{"compound": "Ga4SbP3", "space_group": "P-43m", "method": "PBE0", "calculated band gap [eV]": 1.86}